Calculated properties

[HSE06] O vacancy near the interface of SiO2 on Si(001) under 1.5% biaxial compression, d = 2.7 Å from interface 1 into a-SiO2, local coordination 2 × Si (remark: one site in one model; shallow levels aren't counted): stable charge across the gap of Si = 0.00 e